Calculated properties

Task: estimate the r²SCAN result for a neutral Rh vacancy (V_Rh) in Sr-Rh-Ga compound SrRhGa6 (No. 123) (vs. pure elements, 32 atoms/cell).
Answer: ΔE_f 2.34 eV

Task: estimate the HSE result for neutral O at an interstitial site (O_i) in Ga3N2P (No. 146) (vs. pure elements, 24 atoms/cell) (remark: doubtful: it includes the strain energy of another functional's geometry).
Answer: ΔE_f -0.47 eV

Task: estimate the GGA-PBEsol result for a neutral Mg vacancy (V_Mg) in magnesium lanthanum silicide MgLaSi2 (No. 141) (vs. pure elements, 32 atoms/cell).
Answer: ΔE_f 1.54 eV

Task: estimate the r²SCAN result for neutral antisite As on the Al sublattice (As_Al) (site 2 of 2) in Al4AsSb3 (No. 121) (vs. pure elements, 32 atoms/cell).
Answer: ΔE_f 1.86 eV